First-principles data

[r2SCAN-D4/SMD//B3LYP-D4 with no outer waters and a literature proton hydration energy] the aqueous equilibrium [Hg(C2H5NO2)(OH)]⁺ + H2O ⇌ [Hg(C2H4NO2)(OH)(H2O)] + H⁺, ligand, in any protonation state: glycinate (remark: the same calculation in ωB97M-V/SMD missed its lab check; the method's mean absolute error on like measurements is 4.0 log units): pKa value at 25 °C = 1.7
[r2SCAN-D4/SMD//B3LYP-D4 with 12 explicit outer waters] H⁺ release from aqueous [Sn(C5H7O2)(H2O)2]⁺ to form dissolved [Sn(C5H7O2)(OH)(H2O)], ligand, in any protonation state: acetylacetonate (remark: the same calculation in ωB97M-V/SMD missed its lab check; the method's mean absolute error on like measurements is 2.6 log units): pKa value at 25 °C = 0.1